Q: What does transition-state theory on r2SCAN+rVV10 (no better than guessing on published processes) give for the initial uptake of bis(ethylcyclopentadienyl)ruthenium after the inhibitor acetic acid (100 Pa; a full layer wherever it stays) on unterminated Ru(0001) versus AlN(0001) bearing three NH<sub>2</sub> and one NH<sub>3</sub> per four top-layer Al atoms (one on each atom) (precursor at 10 Pa) (remark: this method missed its lab check on sticking probabilities; first steps on ideal surfaces, not a film's selectivity; this approach missed its lab check on selectivity; uptake on AlN may be too low; uptake on Ru(0001) is rough)?
A: The log10 of the uptake rate on Ru(0001) over that on AlN (150 °C) is -2.6, the log10 of the uptake rate on Ru(0001) over that on AlN (250 °C) is -2.3 and the log10 of the uptake rate on Ru(0001) over that on AlN (350 °C) is -2.1.